Simulation summary

Formula; Symmetry; Case; Theory; Remark; Result
amorphous Ga-Zn oxide (Ga:Zn = 2:1); -; "Ga atom (with a share of the trapped electrons; neighbours O at 1.89, 1.89 and 1.94 Å; nearest metal Ga at 2.43 Å; 1.22 Å from the defect) at an O vacancy holding one H (charge -1; as H on metal; the missing O was bonded to 3 Ga; nearest metals Ga at 1.2 Å, Ga at 1.8 Å, Ga at 2.8 Å, Ga at 2.9 Å and Zn at 3.5 Å)"; LAK on r2SCAN geometries; "such values missed their lab check; a learned potential made the glass; metals trap two of the electrons"; "⁷¹Ga NMR quadrupolar coupling parameter C_Q 17.8 MHz; quadrupolar asymmetry parameter ηQ 0.79"
monoclinic HfO2; P21/c; interstitial Ni, charge +2; HSE06 (partly with r2SCAN force constants) + T-matrix; "not checked against measurements; the defect's scattering is probably a little low; a charged defect's resonance can depend on the cell's size; the host's anharmonic force constants fit less well than usual"; lowest-lying phonon scattering resonance frequency, phase-shift derived, sharp or broad 4.7 THz
AbC BaC-stacked ZrSSe on ZrSe₂, with ZrSSe ordered Se-Zr-S from the bottom; -; stacking notation starts at the bottom, capitals mark anions, common in-plane lattice imposed on the layers; HSE06-D3(BJ) on r2SCAN+rVV10 geometries; "not checked against measurements; sensitive to the layer spacing, which this method didn't relax"; stacking energy ΔE_stack relative to the AbC AcB registry 2.21 meV per unit cell
solid Mn(C3HF4)(CO)5 (C3HF4 has SMILES FC(F)=[C-]C(F)F); -; crystal of discrete molecules packed in P21/c, 4 f.u. in the primitive cell; rev-vdW-DF2; -; "volumetric mass density 2.000 g/cm3; length of the unique-axis lattice vector 7.738 Å; frequency of the lowest optical mode at the Γ point 29 cm^-1"